We ran revPBE on La₃S₄ [I4̄3d] and found that its elastic tensor component C33 is 88.3 GPa, its elastic tensor component C44 is 23.2 GPa and its elastic tensor component C66 is 23.2 GPa.
Experiment gives Tc (P63/mmc) a Debye temperature of 411 K (A3). We ran HSE06 on hcp technetium [P6₃/mmc] and found that its Debye temp. is 466 K.